First-principles data

orthorhombic AuCu₅La₂ (Amm2) by DFT-PBEsol → volume 18.8 Å³/atom
trigonal BeMgTe₄Zn₂ (P3m1) by DFT-PBEsol → volume 27.7 Å³/atom
monoclinic Cd₈O₁₆TiZr₃ (P2) by DFT-r2SCAN → volume 14.1 Å³/atom
rhombohedral AcSe₂Tl (R-3m) by DFT-r2SCAN → volume 34.6 Å³/atom
triclinic ordered Hf₀.₂₅Ti₀.₇₅Se₂ (P1) by DFT-PBEsol → volume 20.3 Å³/atom
cubic CrCs₂I₆In (Fm-3m) by DFT-HSE06 (remark: not the ground state) → volume 44.2 Å³/atom
orthorhombic IrRhSn (Pnma) by PET-MAD-S 1.6 (machine-learned potential) → volume 15.9 Å³/atom
monoclinic Au₆La (C2/c) by DFT-r2SCAN → volume 20.1 Å³/atom